* Al3In4P3As4 (Cm, monoclinic), Pb_In (site 3 of 4), sublattice concentration 1/12: r²SCAN+rVV10 (remark: doubtful) net μ_spin per cell 0.333 μ_B, largest local magnetic moment (spin contribution) 0.055 μ_B